First-principles data

Calculations on a C atom (in a molecule with no bond to the surface; bonded to 3 H and C; one of 3 alike) of intact adsorbed (3-aminopropyl)triethoxysilane on α-cristobalite SiO2(101) with 2.4 OSiMe3 and 2.4 OH per nm² (coverage 0.61 per nm²) with r2SCAN ΔSCF on r2SCAN+rVV10 geometries (remark: not checked against measurements; one of several forms of this termination) yield a core-level C 1s binding-energy shift (relative to C bonded to 3 H and C in gaseous APTES) of -0.28 eV, an initial-state part of the C 1s shift (relative to C bonded to 3 H and C in gaseous APTES) of 0.28 eV and a final-state (screening) part of the C 1s shift (relative to C bonded to 3 H and C in gaseous APTES) of -0.56 eV.
Calculations on a C atom (in C6H18N3Ti; bonded to 3 H and N; one of 6 alike) of the adsorbed product of the step O-H* + Ti(NMe2)4 → O-Ti(NMe2)3* + HNMe2 on OH-covered β-Ga₂O₃(010) (terminal hydroxyl density 5.8 nm⁻², bridging hydroxyl density 5.8 nm⁻²) (coverage 0.73 per nm²) with PBEsol ΔSCF on r2SCAN+rVV10 geometries (remark: not checked against measurements; the product may have lower forms) yield a core-level C 1s binding-energy shift (relative to C bonded to 3 H and N in gaseous Ti(NMe2)4, a mean over 8 such atoms) of -0.34 eV.
Calculations on a C atom (in a molecule with no bond to the surface; bonded to 3 H and N; one of 4 alike) of intact adsorbed SiMe2(NMe2)2 on amorphous Si₃N₄ bearing 4.3 NH₂ groups and 4.3 NH groups per square nanometer (coverage 0.86 per nm²) with HSE06 ΔSCF on r2SCAN+rVV10 geometries (remark: not checked against measurements; one small patch, and a learned potential made the glass; the surface is metastable, as it has a lower form) yield a core-level C 1s binding-energy shift (relative to C bonded to 3 H and N in gaseous SiMe2(NMe2)2) of -0.99 eV.
With r2SCAN ΔSCF on r2SCAN+rVV10 geometries, we obtain for a C atom (bonded to 3 H and C; one of 6 alike) of intact adsorbed SiH2(NHtBu)2 on bare cubic TaN(100), distorted (coverage 0.65 per nm²) (remark: not checked against measurements; the thin slab distorts; the surface is metastable, as it has a lower form; the slab is probably too thin, so it may be 0.4 eV off; the hole is probably overscreened in this small cell) a core-level C 1s binding-energy shift (relative to C bonded to 3 H and C in gaseous SiH2(NHtBu)2, after adding the adsorbate-free surface's work function) of -0.59 eV and a final-state (screening) part of the C 1s shift (relative to C bonded to 3 H and C in gaseous SiH2(NHtBu)2, after adding the adsorbate-free surface's work function) of -1.61 eV.
Calculations on a C atom (in C4H10Al; bonded to 2 H, C and Al; C-C 1.54 Å, C-Al 2.07 Å) of reacted AlEt3 (split into C4H10Al (on O) and C2H5 (on Zn)) on (0001)-oriented wurtzite-phase ZnO, surface-hydroxylated to 5.6 bridging OH groups/nm² (coverage 0.92 per nm²) with HSE06 ΔSCF on r2SCAN+rVV10 geometries (remark: not checked against measurements; the slab has an unscreened polarization field; other products may be lower) yield a core-level C 1s binding-energy shift (relative to C bonded to 2 H, C and Al in gaseous AlEt3) of -2.24 eV.
With r2SCAN ΔSCF on r2SCAN+rVV10 geometries, we obtain for a C atom (bonded to H and 2 C, and to Rh of the surface; one of 4 alike) of intact adsorbed CpH on bare Rh(111) slab (coverage 1.01 per nm²) (remark: not checked against measurements) a core-level C 1s binding-energy shift (relative to C bonded to H and 2 C in gaseous CpH, a mean over 4 such atoms, after adding the adsorbate-free surface's work function) of -1.33 eV, an initial-state part of the C 1s shift (relative to C bonded to H and 2 C in gaseous CpH, a mean over 4 such atoms, after adding the adsorbate-free surface's work function) of 1.75 eV and a final-state (screening) part of the C 1s shift (relative to C bonded to H and 2 C in gaseous CpH, a mean over 4 such atoms, after adding the adsorbate-free surface's work function) of -3.08 eV.
With PBEsol ΔSCF on r2SCAN+rVV10 geometries, we obtain for a C atom (bonded to H, 2 C and Hf; one of 5 alike) of intact adsorbed HfCp(NMe2)3 on bare, unpassivated (110) InP (coverage 0.68 per nm²) (remark: not checked against measurements) a core-level C 1s binding-energy shift (relative to C bonded to H, 2 C and Hf in gaseous HfCp(NMe2)3) of 0.16 eV.
Calculations on a C atom (bonded to H and 2 C, and to Ge of the surface) of intact adsorbed MgCp2 on clean Ge(100)-p(2×2) with buckled dimers (coverage 0.78 per nm²) with HSE06 ΔSCF on r2SCAN+rVV10 geometries (remark: not checked against measurements; partly dissociated, with a bond stretched by over 18%) yield a core-level C 1s binding-energy shift (relative to C bonded to H, 2 C and Mg in gaseous MgCp2) of -0.73 eV.